First-principles data

Formula & Space group & System & Functional & Remark & Substitution energy [eV] \\
\hline
ordered W$_{0.5}$Mo$_{0.5}$SSe & P-6m2 & Re incorporated on the Mo sublattice, 1 in 4 & MACE-MPA-0+D3(BJ) (machine-learned potential) & - & 1.18 \\
ordered CdSe$_{0.25}$Te$_{0.75}$ & Pm & Al incorporated on the Cd sublattice (site 2 of 4), 1 in 16 & PET-OMAD-S (machine-learned potential) & - & 0.14 \\
ilmenite magnesium metastannate & - & Ga incorporated on the Mg sublattice, 1 in 8 & r2SCAN meta-GGA & doubtful: it includes the strain energy of another functional's geometry & 3.88 \\
Be$_{2}$Cu & Fd-3m & Ni incorporated on the Cu sublattice, 1 in 8 & SevenNet-l3i5 (machine-learned potential) & - & -0.81 \\
ordered ZnGa$_{0.5}$Al$_{1.5}$O$_{4}$ & R-3m & In incorporated on the Zn sublattice, 1 in 4 & MACE-MPA-0 (machine-learned potential) & - & 1.19 \\
ordered IrIn$_{1.25}$Ga$_{0.75}$ & P-43m & Cd incorporated on the Ga sublattice, 1 in 6 & vdW-DF-C09 & doubtful: it includes the strain energy of another functional's geometry & 0.52 \\
CdAs2 & I4122 & In substituting for Cd, 1 in 8 & r2SCAN meta-GGA & - & 0.36 \\
Ba$_{2}$SrZr$_{2}$SnO$_{9}$ & Cmmm & Cl incorporated on the O sublattice (site 2 of 4), 1 in 18 & GGA-PBE & - & 3.84 \\
ordered AlP$_{0.25}$As$_{0.5}$Sb$_{0.25}$ & Pm & Te incorporated on the Sb sublattice, 1 in 4 & GGA-PBE & doubtful: it includes the strain energy of another functional's geometry & 0.35 \\
ordered Sn$_{0.2}$Ge$_{0.8}$ & Cm & Sb incorporated on the Sn sublattice (site 1 of 2), 1 in 6 & PET-OMAD-S (machine-learned potential) & - & 0.36 \\
MoSSe & P-6m2 & Cl incorporated on the Se sublattice, 1 in 8 & rVV10 & - & 0.32 \\
TiSi2O6 & C2 & Ga substituting for Ti, 1 in 4 & MACE-MPA-0 (machine-learned potential) & - & 5.21 \\
ScAu2 & I4/mmm & Ti substituting for Sc, 1 in 9 & GGA-PBEsol & - & 1.09 \\
LaY$_{4}$N$_{5}$ & R-3m & Se incorporated on the N sublattice (site 2 of 3), 1 in 15 & r2SCAN meta-GGA & - & 0.56 \\
kesterite CZTS & - & Ga incorporated on the Zn sublattice, 1 in 4 & PBEsol+D3(BJ) & doubtful: it includes the strain energy of another functional's geometry & 0.43 \\
Ti2CN & R-3m & O substituting for N, 1 in 7 & r2SCAN meta-GGA & - & -1.96 \\